First-principles data

Calculations on a (111)-oriented L12 Fe3Ni surface (6.0 Å film) with LDA yield a D(E) averaged from about 0.2 eV below to about 0.2 eV above E_F of 1.497 states/eV per atom, a spin polarization ratio near the Fermi energy of -30.75 % and a maximum spin magnetic moment on a single atom of 2.452 μ_B.